Simulation summary

Crystal & Case & Theory & Remark & Result \\
\hline
clean (110) facet of Mo & reaction AlCl3 → AlCl* + Cl* + Cl* at a full inhibitor layer of aniline (bound by aniline → C6H6N* + ½ H2; 2.6 per nm²), less one molecule per cell,, 1.54 nm² cell, gas at 10 Pa & transition-state theory on optB88-vdW//r2SCAN+rVV10 & not checked against measurements; the product can fall back, so it assumes a further step that takes 1 s; with estimated vibrations & log10 of the net rate per site in s⁻¹, ignoring competing reactions (150 °C) -2.8; log10 of the net rate per site in s⁻¹, ignoring competing reactions (250 °C) -2.3; log10 of the net rate per site in s⁻¹, ignoring competing reactions (350 °C) -1.9 \\
bare C54-TiSi2(001) & H2O adsorbed on a full inhibitor layer of butanal (bound by butanal → C4H7O* + H*; 3.8 per nm²), 1.57 nm² cell & rev-vdW-DF2//r2SCAN+rVV10 & r2SCAN+rVV10 missed its lab check on layers' densities and losses; the slab has a lower form & molecular adsorption energy (negative if bound) -0.47 eV \\